DFT results

Si(100)(2×1)-F, one F atop each dimer atom, etch step (*O)(*Si)(*SiF)SiF + F(g) → (*Si)(*SiF)SiF2 + *O• (F• breaking the Si-O back bond, from the Si side; O inserted in one of its back bonds), 1.18 nm² supercell / r²SCAN+rVV10 (remark: other bonds change too) / zero-point energy correction to the reaction energy, from separated reactants to product 0.02 eV